GGA-PBE gives a Zn_Mg^{0} center (site 2 of 3) in Zn2CdMg3O6 (P3m1) (36-site supercell, all Δμ = 0 relative to the elemental phases) a ΔE_f of 2.47 eV.
PBEsol+D3(BJ) gives a neutral Si vacancy (next to 1 C) in Ge3Si2C (Cm) (36-atom cell, from the pure elements) (remark: doubtful: it includes the strain energy of another functional's geometry) a ΔE_f of 2.33 eV.
GGA-PBEsol predicts that a neutral Hf vacancy in HfCoNiSi2 (C2/m) (30-atom cell, from the pure elements) has a ΔE_f of 3.99 eV.
SevenNet-0 (machine-learned potential) gives a V_Sr^{0} center in cubic strontium titanate (Pm-3m) (40-site supercell, all Δμ = 0 relative to the elemental phases) a ΔE_f of 7.80 eV.